DFT results

| Crystal | Space group | System | lab value | Theory | Remark | Result |
|---|---|---|---|---|---|---|
| Rb2Co2NiS4 | Fmmm | (110) surface, 9.8 Å film | - | HSE12s | - | computed band gap Eg 1.6 eV |
| Cd₇SSe₂Te₄ | Cm, #8 | Hg dopant on a Cd site (HgCd) (site 4 of 7), 1/14 substitution | - | r2SCAN+rVV10 | - | substitutional energy 1.0 eV |
| anatase TiO2 | I41/amd | (110) surface, 5.3 Å film | - | r²SCAN | - | mean nearest-neighbour distance 1.817 Å; vertical distance between the film's topmost and bottommost nuclei 4.364 Å; minimum distance between any two atoms 1.791 Å |
| NaZnCdInS₄ | Cm, #8 | - | - | DD-r2SCANH | - | computed band gap Eg 2.8 eV |
| Sr₄Zn intermetallic | I4/m, #87 | (101) face, 14.9 Å thick layer | - | vdW-DF3-opt1 | - | density of electronic states g(E) within roughly 0.2 eV on either side of the Fermi level 1.336 states/eV per atom |
| InAlN₂ (indium aluminum nitride) | Pmm2, #25 | Cd dopant on an In site (CdIn) (site 1 of 2), 1/12 substitution | Al0.5In0.5N (alloy, wurtzite, P63mc): optical gap = 2.56 eV (film, sputtered on sapphire, degenerate n-type 10^20-10^21 cm-3, Burstein-Moss shifted) | DD-RSH-CAM | doubtful | computed maximum gap around the Fermi energy 0.965 eV |
| 4H-AgI | P63mc | sheet, 4 layers | - | r2SCAN+D3(BJ) | - | ionization potential 5.9 eV |
| CaPd₄P₂ (calcium palladium phosphide) | P4₂/mnm, #136 | - | - | optB86b-vdW | - | density of electronic states g(E) within roughly 0.4 eV on either side of the Fermi level 0.521 states/eV per atom |
| Y₂Co₂Ga intermetallic | P4/mbm, #127 | neutral Ga-on-Co antisite (GaCo), periodic cell with 30 atoms | - | r2SCAN+rVV10 | - | density of electronic states g(E) within roughly 0.4 eV on either side of the Fermi level 0.764 states/eV per atom; DOS spin polarization near EF -29.03 %; net spin magnetisation per cell 9.776 μB; largest atomic spin magnetic moment 1.402 μB |
| ScIrGa₂ intermetallic | P2₁/m, #11 | - | - | GGA-PBEsol | - | density of electronic states g(E) within roughly 0.2 eV on either side of the Fermi level 0.586 states/eV per atom; G_Hill 34.73 GPa; aggregate Young's modulus Y (VRH) 95.75 GPa; ν (Hill average) 0.378; longitudinal wave velocity of the polycrystalline aggregate 4.318 km/s; S-wave velocity of the polycrystalline material 1.910 km/s |
| LaLu₃Al₄O₁₂ (lanthanum lutetium aluminum oxide) | Im3̄m, #229 | - | - | r²SCAN | - | directional harmonic mean hole mass ⟨1/mh*⟩⁻¹ 0.785 m₀ |
| Sr₃Au₂Ga₄ intermetallic | C2/m, #12 | (110) face, 8.3 Å thick layer | - | r²SCAN | - | surface formation energy 0.9 J m-2 |